{"compound": "ZnSiSb2", "space_group": "I-42d", "method": "r2SCAN+rVV10", "ΔEf [eV atom⁻¹]": 0.00}
{"compound": "GeS", "space_group": "P6₃mc", "method": "HSEsol", "ΔEf [eV atom⁻¹]": -0.18, "experiment": "GeS (orthorhombic, Pnma): formation enthalpy -69 kJ/mol"}
{"compound": "Sc₃Mg₇N₂", "space_group": "P3̄m1", "method": "r2SCAN meta-GGA", "ΔEf [eV atom⁻¹]": -0.72}
{"compound": "Pb₂Bi", "space_group": "P3̄m1", "method": "r2SCAN meta-GGA", "ΔEf [eV atom⁻¹]": 0.08}
{"compound": "ordered Na₂AlTa₀.₅Nb₀.₅O₅", "space_group": "P2₁", "method": "r2SCAN meta-GGA", "ΔEf [eV atom⁻¹]": -2.79}
{"compound": "V2WO6", "space_group": "P-31m", "method": "r2SCAN+U", "ΔEf [eV atom⁻¹]": -2.37}
{"compound": "Sc₆Se₃S₄", "space_group": "R3", "method": "revTPSS", "ΔEf [eV atom⁻¹]": -1.95}
{"compound": "rock-salt PaC", "method": "r2SCAN meta-GGA", "ΔEf [eV atom⁻¹]": -0.57}
{"compound": "Ca₄TlPb₃", "space_group": "R3̄m", "method": "r2SCAN meta-GGA", "ΔEf [eV atom⁻¹]": -0.62}
{"compound": "NF₃·HF", "space_group": "Cm", "method": "r2SCANh", "ΔEf [eV atom⁻¹]": -0.85}
{"compound": "Na4CdP2", "space_group": "P21/m", "method": "r2SCAN+rVV10", "ΔEf [eV atom⁻¹]": -0.45}
{"compound": "KLi₂Ba₃Cu₂Po₂Te₆", "space_group": "Cmm2", "method": "r2SCAN meta-GGA", "ΔEf [eV atom⁻¹]": -1.13}
{"compound": "Na2CuSbSe4", "space_group": "I-42m", "method": "HSE06 hybrid DFT", "ΔEf [eV atom⁻¹]": -0.57}
{"compound": "Ag₂NbSbO₆", "space_group": "R3̄", "method": "r2SCAN meta-GGA", "ΔEf [eV atom⁻¹]": -1.59}
{"compound": "SrTa₂O₆", "space_group": "P4/mmm", "method": "r2SCAN meta-GGA", "ΔEf [eV atom⁻¹]": -3.27}
{"compound": "BaTaNbO₆", "space_group": "R3", "method": "r2SCANh", "ΔEf [eV atom⁻¹]": -3.16}